Calculated properties

Compound & Symmetry & Case & Functional & Calculated energy band gap [eV] & experimental value \\
\hline
tetragonal ScAsO$_4$ & I-4, tetragonal & - & PBE & 4.52 & - \\
BaCo2Bi2O & P4/mmm & - & HSEsol & 0.00 & - \\
tetragonal CaLi$_4$Se$_2$I$_2$ & P4/mmm, tetragonal & on the lattice of Li4SrSe2I2 & LAK & 2.99 & - \\
monoclinic Hf$_3$GeO$_8$ & C2/m, monoclinic & - & HSE06@PBE & 3.98 & - \\
TiW2Se6 & R-3 & - & HSE06 & 0.00 & - \\
orthorhombic Ni$_2$CoHf$_2$Si$_4$ & Imm2, orthorhombic & at 5 GPa & PBE & 0.00 & - \\
GeSi3 & Cm & +0.5% uniaxial strain along [100] & PBEsol & 0.42 & - \\
HfSi & P63/mmc & - & PBE & 0.00 & - \\
orthorhombic ZrTi$_2$Ba$_3$O$_9$ & Cmmm, orthorhombic & -2.4% biaxial strain in the (001) plane & PBEsol & 2.03 & - \\
Pb2LaTaO6 & Amm2 & - & PBE0@PBE & 4.64 & - \\
hexagonal VCrS$_4$ & P-6m2, hexagonal & +2.25% shear strain between [11-20] and [0001] & vdW-DF-C09 & 0.00 & - \\
tetragonal ZrS$_2$ & P4$_2$/nmc, tetragonal & - & HSE06@PBE & 1.89 & ZrS2 (P-3m1): band gap = 1.7 eV \\
tetragonal NaBr$_2$F & P4/mmm, tetragonal & - & PW91 & 0.29 & - \\
lacunar spinel AlMo$_4$S$_8$ & F-43m, cubic & at 1.5 GPa & PBEsol & 0.00 & - \\
In3GaAlP5 & R3m & - & PBE0 & 2.30 & - \\
trigonal MoSnPbO$_6$ & P312, trigonal & - & PBE & 0.91 & - \\